Calculated properties

## hydrogen interstitial (H_i) in amorphous In-Si oxide with In:Si = 5:1, charge +1, as a hydroxyl whose O is bonded to In at 2.19 Å, In at 2.24 Å, In at 2.38 Å, with the next O 2.17 Å from H
DFT-r2SCAN results
remark: a learned potential made the glass; this method's wavenumbers just missed their lab check
harmonic wavenumber of the O–H stretching mode: 3512 cm-1
interatomic distance of the O–H bond: 0.979 Å
Bader atomic charge of H: 0.60 e